Computed values

At the r2SCAN level, Al₇P₂As₃Sb₂ [No. 160] shows a min. optical phonon freq. at Γ (imag. as negative) of 38.47 cm-1.
According to HSE06, Cd₄SSeTe₂ [No. 111] has a min. optical phonon freq. at Γ (imag. as negative) of 43.11 cm-1.
At the HSE06 level, CaCo₂O₆ [No. 162] (remark: doubtful: the result may have an error that comes from the set-up or the analysis) shows a min. optical phonon freq. at Γ (imag. as negative) of -1332 cm-1.
According to LDA, TaAu [Pmmn] has a min. optical phonon freq. at Γ (imag. as negative) of 105.0 cm-1.
According to HSE06, Ba₃ZnN₂O [No. 123] has a min. optical phonon freq. at Γ (imag. as negative) of 36.01 cm-1.
At the HSE06 level, CaCu₄P₂ [No. 166] ((0001) plane strained biaxially by +1%) shows a min. optical phonon freq. at Γ (imag. as negative) of 71.57 cm-1.
At the PET-OMat-S (machine-learned potential) level, KHI2 [I4/mcm] (+3% biaxial strain in the (001) plane, other dimensions held) shows a min. optical phonon freq. at Γ (imag. as negative) of 29.66 cm-1.
At the PET-OMat-S (machine-learned potential) level, L12 PtNi₃ shows a min. optical phonon freq. at Γ (imag. as negative) of 152.9 cm-1.
According to HSE06, Zr₂CuSn [No. 123] has a min. optical phonon freq. at Γ (imag. as negative) of 88.37 cm-1.
According to r2SCAN, Hf₃MoIr₂ [No. 65] has a min. optical phonon freq. at Γ (imag. as negative) of 91.60 cm-1.
At the GFN1-xTB (tight binding) level, Si7C [Amm2] shows a min. optical phonon freq. at Γ (imag. as negative) of 71.44 cm-1.
At the PBEsol level, AgCuAl [No. 107] shows a min. optical phonon freq. at Γ (imag. as negative) of 147.8 cm-1.
According to r2SCAN, TiAlCo₄ [No. 216] (remark: doubtful) has a min. optical phonon freq. at Γ (imag. as negative) of 120.5 cm-1.
According to PET-MAD-S 1.6 (machine-learned potential), rock-salt tin(II) telluride (+3% axial strain in the [110] direction) has a min. optical phonon freq. at Γ (imag. as negative) of -41.95 cm-1.
At the r2SCAN level, Ca₃Cd [No. 221] shows a min. optical phonon freq. at Γ (imag. as negative) of 66.83 cm-1.
According to PBEsol, Ba₂ScTaO₆ [No. 139] (at the lattice parameters of Ba₂YTaO₆) has a min. optical phonon freq. at Γ (imag. as negative) of 65.95 cm-1.
According to r²SCAN+rVV10, ZrSn2S2Se4 [C2/m] has a min. optical phonon freq. at Γ (imag. as negative) of 31.72 cm-1.
At the PBEsol level, Cs2AcLaSeS3 [Pm] shows a min. optical phonon freq. at Γ (imag. as negative) of 43.47 cm-1, a mean electronic dielectric constant ε∞ of 4.928 and a mean long-wavelength refractive index of 2.220.
At the HSE06 level, In₂GaAlP₄ [No. 156] (at p = 2 GPa) shows a min. optical phonon freq. at Γ (imag. as negative) of 48.69 cm-1.
According to HSE06, Ti₃Co₂Cu₃ [No. 189] has a min. optical phonon freq. at Γ (imag. as negative) of 110.2 cm-1.
According to PBEsol, InAgAs₂ [No. 10] has a min. optical phonon freq. at Γ (imag. as negative) of 56.93 cm-1.
At the r²SCAN+rVV10 level, HfVS2Te2 [P-6m2] (on the lattice of HfMoS2Te2) shows a min. optical phonon freq. at Γ (imag. as negative) of 20.60 cm-1.
At the PBEsol level, molybdenum monoarsenide (MoAs) [No. 194] shows a min. optical phonon freq. at Γ (imag. as negative) of 102.9 cm-1.
According to PET-OMAD-S (machine-learned potential), CaZnGa₂Al [No. 119] ((001) plane strained biaxially by -1.5%) has a min. optical phonon freq. at Γ (imag. as negative) of 87.60 cm-1.
According to PBEsol, CaMoAsO₆ [No. 149] (at the lattice parameters of BaMoAsO₆) has a min. optical phonon freq. at Γ (imag. as negative) of -51.66 cm-1.
According to HSE06, NiAs-type NbS [P63/mmc] has a min. optical phonon freq. at Γ (imag. as negative) of 152.8 cm-1.
At the PBEsol level, La₄Mg₃Ga [No. 166] (at p = 3 GPa) shows a min. optical phonon freq. at Γ (imag. as negative) of 69.57 cm-1.
At the HSE06+D3 level, rhombohedral bismuth telluride (under uniaxial strain of -3.6% in the [11̄00] direction, other dimensions fixed) shows a min. optical phonon freq. at Γ (imag. as negative) of 39.58 cm-1.
At the BLYP level, MgY2ScAs [P4/mmm] shows a min. optical phonon freq. at Γ (imag. as negative) of 37.38 cm-1.
According to r2SCAN, MAX-phase V₂GeC has a min. optical phonon freq. at Γ (imag. as negative) of 119.5 cm-1.
At the PBEsol level, BeMg₃S₂Se₂ [No. 160] shows a min. optical phonon freq. at Γ (imag. as negative) of 40.14 cm-1, a mean electronic dielectric constant ε∞ of 4.788, a mean long-wavelength refractive index of 2.188 and an optical anisotropy Δn (ne − no) of -0.029.
According to PBEsol, KNa₂PO₃S [No. 8] ((001) plane strained biaxially by -0.5%) has a min. optical phonon freq. at Γ (imag. as negative) of 81.08 cm-1, a mean electronic dielectric constant ε∞ of 2.818 and a mean long-wavelength refractive index of 1.679.